First-principles data

crystal & method & remark & enthalpy of the singlet transition state for step 2 of 2 relative to the separated reactants at 298 K [kJ mol⁻¹] \\
\hline
gas-phase protolysis Ti(N(CH3)2)3Cp + HCOOH → Ti(N(CH3)2)2(HCOO)Cp + HN(CH3)2 & PW6B95-D3(BJ)//ωB97X-D3(BJ) & the same calculation in ωB97M-V missed its lab check on activation energies; a lower saddle may exist & -54.8 \\